## rhombohedral Sr₃Sb₂O₈ (space group R3̄m), under biaxial strain of +1% in the (0001) plane
DFT (PBEsol) results
average volume per atom: 15.9 Å³ per atom